Simulation summary

r²SCAN gives Sn diffusion along the Cu(111)/Ru(0001) coincidence interface (domain matching at 13:12 surface unit cells, 16.1° twist, Ru carrying strains of -2.7% and -2.7%) (remark: this method missed its lab check; an idealized interface) a migration energy of the Sn–vacancy pair on Cu sites along [-101] of 0.97 eV and a migration energy of the Sn–vacancy pair on Cu sites along [1-21] of 0.97 eV.